BaPt₃ (R-3m); PET-OMat-S (machine-learned potential) (remark: without LO-TO splitting); highest phonon wavenumber at q = 0 (without LO–TO splitting): 157 cm^-1
ScZr4N5 (I4/m); GGA-PBEsol (remark: without LO-TO splitting); highest phonon wavenumber at q = 0 (without LO–TO splitting): 514 cm^-1